Simulation summary

With r2SCAN+U, we obtain for tetragonal Ba3LaTi4O12 (P4/mmm) a nearest-neighbour bond length d(Ti–O) of 1.97 Å, a nearest-neighbour bond length d(La–O) of 2.73 Å and a nearest-neighbour bond length d(Ba–O) of 2.80 Å. With r²SCAN, we obtain for tetragonal BaIn2Al2 (I4/mmm) a magnitude of CQ(In) of 210 MHz, a highest pure quadrupole resonance frequency of indium of 35.0 MHz, an Al-site Vzz of -1.02 ×10²¹ V/m², an electric field gradient asymmetry η at the aluminum nucleus of 0.00, a magnitude of CQ(Al) of 3.60 MHz and a highest pure quadrupole resonance frequency of aluminum of 1.08 MHz. Calculations on hexagonal Pd6GeAs2 (P-62m) with r²SCAN yield a nearest-neighbour bond length d(Pd–As) of 2.49 Å and a nearest-neighbour bond length d(Pd–Ge) of 2.52 Å. Calculations on tetragonal Hf2TaIn (P4/mmm) with r²SCAN yield an absorption cross section per unit volume of a small sphere in water from 400 to 700 nm of 11 μm²/μm³ and an absorption cross section per unit volume of a small sphere in water from 700 to 1350 nm of 6.1 μm²/μm³. With r2SCAN+rVV10, we obtain for K2Hg2PtCl8 (C2/m) a me* at 4° from the (100) plane normal of 0.47 m0, an electron mass parallel to the b-axis of 1.1 m0 and an electron mass 4° off the c-axis of 1.9 m0. Calculations on MnRu3Ir12 (P4/mmm) with r²SCAN yield a local magnetic moment on Mn of 3.53 μ_B. Calculations on Au6ZnAl2 (Fmmm) with r²SCAN yield a R(450 nm) of 66 %, a R(550 nm) of 73 %, a R(633 nm) of 80 % and a R(650 nm) of 80 %. With r²SCAN, we obtain for TaCuAu (P-6m2) a plasma frequency of 4.91 eV, a √⟨v_F²⟩ of 6.80 ×10⁵ m/s, a ρλ of 15.0 ×10⁻¹⁶ Ω m², a plasma frequency along the direction where it is lowest of 3.08 eV, a largest principal plasma frequency of 7.30 eV and a resistivity–mean free path product along the best axis of 7.71 ×10⁻¹⁶ Ω m².